According to RPA@r2SCAN, B$_{2}$NP (space group No. 26) has a formation energy of -0.43 eV per atom.

At the PBEsol level, AgIn$_{3}$As$_{2}$Te$_{2}$ (space group No. 115) shows a formation energy of -0.20 eV per atom.

At the PBEsol level, AuInAg$_{2}$ (space group No. 123) shows a formation energy of -0.03 eV per atom.

At the r2SCAN level, HfTi2Ru3Fe3Ge3 (space group Imm2) shows a formation energy of -0.45 eV per atom.

According to PET-MAD-S 1.6 (machine-learned potential), Ta$_{2}$AlC (space group No. 166) has a formation energy of -0.57 eV per atom.

According to PET-MAD-S 1.6 (machine-learned potential), WRuPtPd (space group Pmmm) has a formation energy of -0.04 eV per atom.

At the rev-vdW-DF2 level, IrTeCl (space group No. 156) shows a formation energy of -0.34 eV per atom.

At the AM05 level, ZrNiCuSi$_{2}$ (space group No. 119) shows a formation energy of -0.77 eV per atom.